Calculated properties

- aniline adsorbed on amorphous SiO2 with 4.1 Si-CH3 per nm², coverage 0.69 per nm², intact: r2SCAN+rVV10 (remark: one small patch, and a learned potential made the glass) shortest nonbonded H···O distance between adsorbate H and surface O 2.38 angstrom